First-principles data

| formula | symmetry | system | theory | change in harmonic vibrational frequency upon ¹⁵N labeling of one ¹⁴N located 1.63 Å from the Be of the defect [1/cm] |
|---|---|---|---|---|
| wurtzite GaN | P63mc | Sc on Ga's site next to interstitial Be, charge +2, Cs symmetry, local vibrational mode: the highest of 7, mainly a stretch of N-Be | DFT-r2SCAN | -7.5 |